Simulation summary

compound, space group, case, method, remark, result
tetragonal (P42/nmc) phase of Hf₀.₅Zr₀.₅O₂ with cation-site Al on 12.5% of cation sites and anion-site F on 6.25% of anion sites, -, "zero external stress, random alloy modelled by one Hf₁₄Zr₁₄Al₄O₆₀F₄ SQS", r2SCAN+rVV10, "the tetragonal cell is distorted, and is tetragonal only on average", mass per unit volume 7.725 g/cm³; effective polar phonon frequency ω_eff 230 1/cm
aqueous protolytic equilibrium [CrCl(H₂O)₅]²⁺ ⇄ [CrCl(OH)(H₂O)₄]⁺ + H⁺, -, -, r2SCAN-D4/SMD//B3LYP-D4 with 12 explicit outer waters, the same calculation in ωB97M-V/SMD missed its lab check; the method's mean absolute error on like measurements is 2.6 log units, pKa value at 25 °C 1.9
organosilicate glass (SiCOH) with two methyl groups to three Si (modelled as Si27C18O45H54), -, "one CO molecule, at one cell's bottleneck, centred 1.86 Å from the nearest atom of the undisturbed glass, closest contact O to H 2.24 Å", PBE0-D3(BJ) on r2SCAN+rVV10 geometries, not checked against measurements; the glass is a bond-switching model, "activation energy for permeation, from the gas phase to the top of the easiest path through the glass 0.48 eV; Ea for diffusion (highest transition state on the easiest route through the glass vs. the most stable site) 0.68 eV"
monoclinic O₂Zr, "P2₁/c, monoclinic", "Zr-site vacancy, total magnetic moment 0 μB for q = -2 and 1 μB for q = -3, metastable configuration at q = -3", r2SCAN, one charge is never the lowest (negative U); one vibration describes it poorly; from an extrapolated curve; such values missed their lab check, "S (q = -2, from the q = -3 geometry) 36; S (q = -3, from the q = -2 geometry) 110"
a-Si₃N₄ with 4.3 NH₂/nm² and 4.3 NH/nm², -, "HfCl4 adsorbed on a full inhibitor layer of 1,2,4-triazole (bound by triazole + NH2* → C2H2N3* + NH3; 3.4 per nm²), less one molecule per cell,, 1.16 nm² supercell", r2SCAN+rVV10, not checked against measurements; one patch of a glass that a learned potential made; the slab has a lower form, E_ads of the molecule (negative = bound) -2.06 eV
vapor-phase C₂H₆ splitting into two neutral CH₃ species, -, parent molecule: ethane, CCSD(T)//ωB97X-D3(BJ), not checked against measurements, bond dissociation energy at 0 K 3.77 eV
β2(2×4) GaAs (001) slab with an otherwise bare surface, -, "reaction H* + H* → H2(g) (recombinative desorption) at a threefold atom at the trench's edge and the dimer atom that it bears (Ga-H and As-H), 2.55 nm² surface cell", transition-state theory on ωB97M-V//r2SCAN+rVV10, r2SCAN+rVV10 missed its lab check on barriers; a higher saddle may lie on the way, log10 of the rate constant in s⁻¹ at 400 °C -0.5; log10 of the rate constant in s⁻¹ at 550 °C 2.0; log10 of the rate constant in s⁻¹ at 700 °C 3.8
isolated neutral Fe–In diatomic system, -, "lowest electronic state found, relative to the separated-atom limit", scalar-relativistic CCSD(T), "not checked against measurements; less sure, as one determinant describes the pair poorly", V(r = 1.2 Å) 66.52 eV; V(r = 1.3 Å) 43.96 eV; V(r = 1.4 Å) 28.53 eV; V(r = 1.5 Å) 18.76 eV; V(r = 1.6 Å) 12.22 eV
clean W(110), -, "ZrCl4 adsorbed on a full inhibitor layer of aniline (bound by aniline → C6H6N* + ½ H2; 2.0 per nm²), less one molecule per cell,, 1.48 nm² supercell", r2SCAN+rVV10, -, "shortest chlorine–tungsten distance, from the molecule to the surface 2.54 angstrom; shortest zirconium–tungsten distance, from the molecule to the surface 2.73 angstrom; height of the precursor Zr atom above the topmost heavy atom of the undisturbed layer 0.0 angstrom; net QTAIM (Bader) charge of the adsorbed species -0.93 e"
neutral loss of PH₃ on electron ionization of gaseous GeF₄(PH₃) (products: GeF₄⁺ + PH₃ + 2 e⁻), -, -, ωB97M-V//ωB97X-D3(BJ), not checked against measurements, thermochemical reaction threshold ΔE(0 K) 14.76 eV
"aqueous cleavage of the Si-C bond of Si(OH)3-C2H5 (a cluster model of a low-k film, as made or after a plasma) by water", -, "3 further explicit waters, in pure water, dissociative path", ωB97M-V/SMD//B3LYP-D4, this method missed its lab check, "ΔGRC relative to isolated reactants (T = 25 °C) 14.6 kJ/mol; Gibbs energy of the first transition state relative to the separated reactants (Si-C breaks and 3 H transfers, 25 °C) 205.5 kJ/mol; ΔG(intermediate) vs. separated reactants (bond broken, site left vacant, 25 °C) 118.8 kJ/mol; free energy of the product complex with respect to the isolated reactants at 25 °C -76.7 kJ/mol"
m-HfO₂, -, "W interstitial, chemical potentials referenced to the elemental phases", HSE06, a lower state may be missing; a hybrid suits this metal reservoir poorly; not checked against measurements, "formation energy (EF = Eg/2) 5.03 eV; defect charge state q (EF at midgap) 3 e; E_f(q = +5, EF = E_VBM) -7.67 eV; E_f(q = +4, EF = E_VBM) -5.80 eV; E_f(q = +3, EF = E_VBM) -3.50 eV; E_f(q = +2, EF = E_VBM) -0.36 eV"
the gas-phase dissociative ionization e⁻ + Mo(CO)(NO) → Mo(NO) + CO⁺ + 2 e⁻, -, -, ωB97M-V//ωB97X-D3(BJ), not checked against measurements; a ground state's spin is unsure; spin-contaminated, thermochemical reaction threshold ΔE(0 K) 15.19 eV
reaction Hf(N(CH3)2)(NH)* → Hf(N(CH3)2)N* + H* on Hf/N-terminated HfN(100), -, -, optB88-vdW//rev-vdW-DF2, this method puts whole depositions too far uphill; the program warned about an electronic state, reaction energy with each species adsorbed separately 0.38 eV
SiHBr₂ adspecies on the Si termination of C54 TiSi₂(111), -, -, r2SCAN+rVV10//rev-vdW-DF2, the same calculation in rev-vdW-DF2 missed its lab check, "formation energy relative to HBr(g), SiH₄(g) and H₂(g) -2.39 eV"
am-InGaZnO₄, -, "H atom (neighbours Zn at 1.80 Å (which has 3 O), In at 1.92 Å (5 O); nearest O at 2.60 and 2.62 Å) at an O vacancy holding one H (charge +1; as H on metal; the missing O was bonded to 1 In, 1 Ga and 2 Zn; nearest metals Zn at 2.1 Å, Ga at 2.1 Å, In at 2.1 Å, Zn at 2.3 Å and Zn at 3.3 Å)", HSE06 on r2SCAN geometries, "such values missed their lab check, which had only other elements; a learned potential made the glass", C_Q(²H) 0.051 MHz; electric-field-gradient (EFG) asymmetry η 0.29
zinc-blende InP, "F4̄3m, cubic", "Zn interstitial, growth conditions chosen to minimise the dopant's formation energy, Zn chemical potential 0 eV referenced to the element", r2SCAN+rVV10 with HSE06 band edges, a lower state may be missing; not checked against measurements, "E_f(q = +2, EF = E_VBM) -0.12 eV; formation energy (EF = Eg/2) 1.30 eV"
gaseous Sn(allyl)Cl2, -, name: (allyl)dichlorotin, ωB97M-V//ωB97X-D3(BJ), not checked against measurements, first adiabatic ionization energy (cation relaxes to a rearranged structure) 7.12 eV
gaseous AlH(PH3)⁻, -, "doublet, anion of: hydrido(phosphine)aluminium", ωB97X-D3(BJ), -, central atom–ligand distance d(Al–H) 1.695 angstrom; Al–P distance 2.473 angstrom; H–Al–P angle 80 deg
AsF⁺ formation from gas-phase AsF₂ (e⁻ + AsF₂ → AsF⁺ + F + 2e⁻), -, -, r2SCAN-D4//ωB97X-D3(BJ), not checked against measurements, thermochemical reaction threshold ΔE(0 K) 14.07 eV
a Si dangling bond (backed by three Si) near the interface of HfSiO4 on Si(001), -, "0.7 Å into the Si from interface 1, the upper (001) face of Si against HfSiO4, Fermi level at the VBM of Si, against H2 molecules", HISS, one site in one model; not checked against measurements, E_form(q = +1) with respect to the H-passivated site 0.98 eV; E_form(q = 0) with respect to the H-passivated site 1.22 eV; E_form(q = -1) with respect to the H-passivated site 2.51 eV
reaction N2* → 2 N* on Ru/Si-terminated CsCl-type RuSi(110), -, -, rev-vdW-DF2, not checked against measurements, reaction energy with each species adsorbed separately 0.33 eV
intermediate in the aqueous cleavage of the Ge-H bond of GeH(SiH3)(OH)-H (a cluster model of SiGe) by HF, -, "3 further explicit waters, etchant at 1 mol/L, associative path; at this point: adduct", B3LYP-D4/C-PCM, -, d(Ge–H) for the bond to the leaving group 1.531 angstrom; new-bond length d(Ge–F) 1.902 angstrom; angle between the newly bound group and the leaving group at the reaction center 96 deg
gas-phase reaction MoCpH(CO)3 + H2 → MoH2(CO)3 + CpH, -, -, PBE0-D3(BJ), -, absolute wavenumber of the transition state's imaginary normal mode 863 1/cm; d(H-H) of the breaking bond in the transition state 1.348 angstrom; breaking Mo-C bond length in the transition state 2.797 angstrom; internuclear distance of the partially formed C-H bond in the activated complex 1.305 angstrom; internuclear distance of the partially formed Mo-H bond in the activated complex 1.798 angstrom
surface reaction CCH₂CH₂CCCHCHC_ads → CCH₂CH₂C_ads + CCHCHC_ads on Ir(111) with an O precoverage of 5.8 × 10¹⁴ atoms/cm², -, surface cell area 1.03 nm², rev-vdW-DF2, "this method missed its lab check on clean surfaces' barriers; the barrier may be too high, as the path starts above the reactants' lowest state; the layer rearranges into a higher form than its reference, and a lower one may exist", "reverse activation barrier from the separately adsorbed products 1.64 eV; TS energy shift, covered minus clean surface, gas-referenced 1.60 eV"
wurtzite Al₀.₆₇Sc₀.₃₃N doped with Be on 6.25% of cation sites and charge-compensated by vacancies on 2.08% of the N sites, -, "zero external stress, random alloy modelled by one Al₂₉Sc₁₆Be₃N₄₇ SQS", r2SCAN+rVV10, -, longitudinal wave velocity along the c axis at constant electric displacement 8.73 km/s
the gas-phase reaction Mg(OMe)2 → MgH(OMe) + HCHO, -, -, transition-state theory on CCSD(T)//PBE0-D3(BJ), not checked against measurements; the saddle lies below the separated products, log10 k_uni (s⁻¹) in the high-pressure limit at 200 °C -4.3; log10 k_uni (s⁻¹) in the high-pressure limit at 300 °C -1.0; log10 k_uni (s⁻¹) in the high-pressure limit at 400 °C 1.4
"Si(100)-(2×1) slab fully Cl-capped at the dimers, one Cl per dimer atom", -, "etch step (*Si)2(*SiCl)Si• + Br2(g) → (*Si)2(*SiCl)SiBr + Br(g) (the dangling bond taking Br from Br2), 1.18 nm² surface cell", r2SCAN+rVV10, not checked against measurements, desorption energy of the gaseous reaction product 0.35 eV
tungstenite (S₂W), "P6₃/mmc, hexagonal", La incorporated on the W sublattice, r2SCAN+rVV10, this charge state isn't settled, lanthanum Bader net charge at a total defect charge of 0 1.56 e; lanthanum Bader net charge at a total defect charge of -1 1.53 e
β-CSi, -, "carbon divacancy, 3C polytype, charge +1, spin 1/2, about Cs symmetry, nucleus: Si with 3 C at 1.87 to 1.91 Å and 1 Si at 2.63 Å, with the most spin, mean of 2 alike", HSE06, the isotropic part lacks core polarization, isotropic ²⁹Si hyperfine parameter A_iso -221 MHz; A_dip(²⁹Si) (A∥ = A_iso + 2A_dip) -29.9 MHz
an isolated pair of neutral Ca and Mn atoms, -, "lowest electronic state found, relative to the separate atoms", scalar-relativistic PBE0, not checked against measurements, V(r = 0.5 Å) 962.4 eV; V(r = 0.6 Å) 533.2 eV; V(r = 0.7 Å) 289.7 eV; V(r = 0.8 Å) 167.8 eV; V(r = 0.9 Å) 104.1 eV; V(r = 1 Å) 65.82 eV
bcc Nb, -, -, PBEsol + Boltzmann transport with electron-phonon scattering, -, "intrinsic (phonon-limited) resistivity ρ at 295 K 15.8 μΩ·cm; electron mean free path λ at 295 K, from the ρλ product and the phonon-limited resistivity 2.42 nm"